{"formula": "BN", "sg": "P63mc", "case": "C on N's site", "xc": "the study of a defect (r²SCAN+rVV10, against HSE06's band edges)", "energy of formation of the defect with the Fermi energy at the gap centre, in the growth limit that favours it [eV]": 0.04}
{"formula": "NbVO5", "sg": "P4/n", "xc": "G0W0 with the Bethe-Salpeter equation (from r²SCAN)", "lowest G₀W₀-BSE excitation energy at Q = 0 [eV]": 3.19, "calculated binding energy of the exciton associated with the optical gap [eV]": 0.53}
{"formula": "CrSi2-type HfSn2", "case": "(0001)-oriented surface", "xc": "r2SCAN", "vacuum work function [eV]": 4.0}
{"formula": "Ba3Mg2Ir4", "sg": "Amm2", "xc": "PBEsol", "volume per atom [Å³/atom]": 25}
{"formula": "ordered Cd0.5Zn0.5S", "sg": "R32", "case": "(10-10)-oriented surface", "xc": "r²SCAN+rVV10", "E_surf [J/m²]": 0.4}
{"formula": "Hf2TaC3", "sg": "Immm", "case": "(130)-oriented surface", "xc": "r2SCAN", "E_surf [J/m²]": 1.8}
{"formula": "Sc8C5H3", "sg": "P-4m2", "xc": "PBEsol", "volume per atom [Å³/atom]": 12}
{"formula": "NiIr3Pt3Ag3", "sg": "R-3m", "xc": "r2SCAN", "ρ_calc [g/cm3]": 16.98, "decomposition energy (negative if stable) [meV per atom]": 224, "atomization energy per atom [eV atom⁻¹]": 5.00, "density of states at the Fermi energy [per eV per atom]": 0.83}
{"formula": "Nb2W3Re3N12", "sg": "P-62m", "xc": "PBEsol", "net magnetization [μB per atom]": 0.0}
{"formula": "CsSc3Th2Se6", "sg": "P-3m1", "case": "(0001)-oriented surface", "xc": "r2SCAN", "E_surf [J/m²]": 0.3}
{"formula": "Ir2SnTe", "sg": "Pmmn", "xc": "r2SCAN", "calculated E_gap [eV]": 0.0}
{"formula": "hexagonal Ni3In", "xc": "r2SCAN", "ρ_calc [g/cm3]": 9.52, "decomposition energy (negative if stable) [meV per atom]": 51, "density of states at the Fermi energy [per eV per atom]": 0.65}